Simulation summary

We ran r2SCAN ΔSCF on an O atom (neighbours Ga at 1.81 Å (which has 4 O), Zn at 1.91 Å (4 O), In at 2.13 Å (5 O); 2.66 Å from the defect) at interstitial H (charge -1; as H on metal; nearest metals In at 1.8 Å, Zn at 2.7 Å, Zn at 2.7 Å, Ga at 2.9 Å and Ga at 3.3 Å) in InGaZnO4 (amorphous, low density, 5.24 g/cm³) (remark: not checked against measurements; a learned potential made the glass; usually not the lowest form at this charge; without the cell's charged background, about 0.2 eV higher per unit of positive charge) and found that its O 1s binding energy relative to the average for oxygen in the defect-free film is -0.38 eV.